Simulation summary

Al3NPSb [P3m1], fixed Ga3NPSb cell | HSE06 (remark: doubtful) | D(E) averaged from about 0.2 eV below to about 0.2 eV above E_F 0.123 states/eV per atom